Simulation summary

| Crystal | Symmetry | Functional | Result |
|---|---|---|---|
| Y3As2Te | I4/mmm | r²SCAN | density 5.75 g/cm³; energy above competing phases 61 meV/atom; cohesive energy 5.13 eV/atom; states at Fermi level 0.27 per eV per atom |
| NiScBN | P4/nmm | r²SCAN | density 5.32 g/cm³; energy above competing phases 23 meV/atom; cohesive energy 6.14 eV/atom; states at Fermi level 0.36 per eV per atom |
| La2Ag5Al5 | Pmmm | r²SCAN | density 6.59 g/cm³; energy above competing phases -8 meV/atom; cohesive energy 3.74 eV/atom; states at Fermi level 0.32 per eV per atom |
| Hf2Mo2C3 | R-3m | r²SCAN | density 11.19 g/cm³; energy above competing phases 42 meV/atom; cohesive energy 7.32 eV/atom; states at Fermi level 0.37 per eV per atom |
| TiErSi | P4/nmm | r²SCAN | density 6.70 g/cm³; energy above competing phases -34 meV/atom; states at Fermi level 0.41 per eV per atom |
| WTi3C4 | R-3m | r²SCAN | density 7.67 g/cm³; energy above competing phases 57 meV/atom; cohesive energy 7.31 eV/atom; states at Fermi level 0.23 per eV per atom |
| CoErC2 | Amm2 | r²SCAN | density 8.98 g/cm³; energy above competing phases -63 meV/atom; states at Fermi level 0.35 per eV per atom |
| Ti2PbCaO6 | Amm2 | r²SCAN | density 5.72 g/cm³; energy above competing phases 13 meV/atom; cohesive energy 6.11 eV/atom |